Calculated properties

Crystal  Space group  System  Functional  E_vac − EF [eV]  experiment
(201)-oriented tetragonal Mo2GeB2 surface  #127  -  r²SCAN  4.33  -
(107)-oriented tetragonal Ta4PtZn2 surface  #139  -  r²SCAN  4.52  -
(01-13)-oriented trigonal Ba4Cu3Te3 surface  #164  -  r²SCAN  2.96  -
(100)-oriented orthorhombic OsBeSi surface  #62  -  r²SCAN  4.70  -
(302)-oriented orthorhombic Sr3CuZn2Si3 surface  #63  -  r²SCAN  3.49  -
Pd5B2  C2/c  (111) surface  r²SCAN  4.48  -
Ca5Au2Pb4  Pbam  (401) surface  r²SCAN  3.34  -
(0001)-oriented trigonal Ti5Ta2Si2N10 surface  #164  -  r²SCAN  5.22  -
(10-11)-oriented trigonal MgTiTa2N4 surface  #164  -  r²SCAN  3.76  -
A15 Mo3Al  Pm-3n  (210) surface  GGA-PBEsol  4.45  -
(111)-oriented orthorhombic TiFeOs2Al2 surface  #65  -  r²SCAN  4.05  -
(110)-oriented tetragonal RhIrP surface  #131  -  r²SCAN  5.03  -
(10-12)-oriented hexagonal Sc3Ni7B2 surface  #194  no spin  GGA-PBEsol  4.05  -
(112)-oriented monoclinic Fe3Pd4 surface  #12  -  r²SCAN  4.71  -
(101)-oriented orthorhombic ThRu2Ga2 surface  #70  -  r²SCAN  3.90  -
(001)-oriented tetragonal CaRhSi surface  #129  -  r²SCAN  2.44  -
(110)-oriented cubic Y3Ni11 surface  #225  -  r²SCAN  3.34  -
(11-22)-oriented hexagonal BeMo2N4 surface  #194  -  r²SCAN  5.82  -
Mn3Rh4PdAgIn3  I-4m2  (100) surface  r²SCAN  4.34  -
(10-13)-oriented trigonal Sc7Zr2N6 surface  #162  -  r2SCAN+rVV10  3.58  -
(130)-oriented orthorhombic Sc8ThGe2S8 surface  #63  -  r²SCAN  3.15  -
(111)-oriented cubic MgIr surface  #221  -  r2SCAN+rVV10  4.14  -
(0001)-oriented rhombohedral Tl3Nb2Se4 surface  #166  -  r2SCAN+rVV10  3.52  -
(0001)-oriented rhombohedral Sr4Ag3As3I2 surface  #160  -  GGA-PBEsol  4.48  -
(001)-oriented orthorhombic SrY2Ge2Te surface  #59  -  r²SCAN  3.29  -
(112)-oriented orthorhombic V6Mo5Ru surface  #71  -  r²SCAN  4.12  -
(011)-oriented orthorhombic Hf3Ni4Si4 surface  #71  no spin  r²SCAN  4.08  -
Ho3Cu3AlSi2  Pnma  (111) surface  r²SCAN  3.56  -
(321)-oriented bcc chromium metal surface  -  -  r²SCAN  4.10  Cr (α, bcc, Im-3m): work function = 4.5 eV
(221)-oriented cubic LiTiPd2 surface  #225  -  r²SCAN  3.87  -
(100)-oriented orthorhombic Ni2PtSi6 surface  #71  no spin  LDA  4.92  -
(02-21)-oriented rhombohedral Y2RuIr3 surface  #166  -  r²SCAN  3.84  -